Calculated properties

Formula  Space group  Theory  Remark  Enthalpy of mixing ΔH_mix from the P2/m end members Mg₂HfTiN₄ and Zn₂HfTiN₄ [meV per atom]
MgZnHfTiN₄  P2/m, monoclinic  RPA@r2SCAN  doubtful: the cell and its end members may not have kept one structure  -7.553